Crystal; Space group; Case; Theory; Energy measured from that of the C2/m ordering with an unlike-pair fraction of 56% [meV per atom]
BiSbSeTe₂; #12; C2/m order with 67% unlike pairs; PBE+D3; 0.521